Simulation summary

- MgO, Sn_Mg, neutral defects at 1e20 cm⁻³: r²SCAN + T-matrix and Boltzmann transport (remark: this method missed its lab check) average inverse phonon lifetime due to defects at 2 THz 2.4 ns⁻¹, average inverse phonon lifetime due to defects at 3 THz 39 ns⁻¹, average inverse phonon lifetime due to defects at 4 THz 420 ns⁻¹, average inverse phonon lifetime due to defects at 6 THz 140 ns⁻¹, average inverse phonon lifetime due to defects at 8 THz 140 ns⁻¹, average inverse phonon lifetime due to defects at 12 THz 180 ns⁻¹
- AlN, As_i, 1×10²⁰ cm⁻³ of defects in the -1 charge state, neglecting phonon-carrier scattering: PBEsol (partly with r²SCAN force constants) + T-matrix and Boltzmann transport (remark: the same calculation in r2SCAN missed its lab check on dopants that give free carriers; the defect's scattering is probably a little low; rough, as an atom is too loosely held to be harmonic) average inverse phonon lifetime due to defects at 2 THz 210 ns⁻¹, average inverse phonon lifetime due to defects at 3 THz 270 ns⁻¹, average inverse phonon lifetime due to defects at 4 THz 180 ns⁻¹, average inverse phonon lifetime due to defects at 6 THz 190 ns⁻¹, average inverse phonon lifetime due to defects at 8 THz 200 ns⁻¹, average inverse phonon lifetime due to defects at 12 THz 200 ns⁻¹